Computed values

Calculations on AlNi₂V (Fm-3m) with PBEsol yield a mean energy for a set of vacant lattice sites of 1.27 eV. With r2SCAN, we obtain for the (111) surface of NbIr (Pmma) a vacuum work function of 4.25 eV. With G₀W₀@r2SCAN (with r2SCAN's spin-orbit coupling added), we obtain for sodium ditungstate (Cmc2₁) a calculated E_g^dir (G0W0+SOC) of 4.18 eV and a calculated G₀W₀+SOC gap difference E_g(direct) − E_g(fundamental) of 0.26 eV. Calculations on the dilute limit of Ge doping in Mo₄N₃ (Imm2) with r2SCAN yield a solution energy of Ge relative to its pure element of 2.58 eV, a solution energy of Ge at the solubility limit of 3.20 eV and a misfit volume of Ge of 0.7 Å^3. Calculations on PtCdSi (Pnma) with r2SCAN yield a mass density of 10.95 g/cc, an energy above the convex hull of competing phases of 117 meV atom⁻¹, an E_coh of 4.16 eV per atom and a density of states at the Fermi energy of 0.28 per eV per atom. Calculations on the (221) surface of Th5Si4 (P41212) with r2SCAN yield a surface energy σ of 1.31 J/m². Calculations on LiO₆TaTe (R3) (element: Cu) with HSE06 yield a mean binding energy of copper atoms in the host's interstices of -0.34 eV, a volumetric swelling on copper uptake of 31.3 % and a calculated E_g after Cu filling of 2.98 eV. Calculations on FeGe₂O₇Y (C2/m) with r2SCAN+U yield a calculated VBM–CBM gap of 3.06 eV.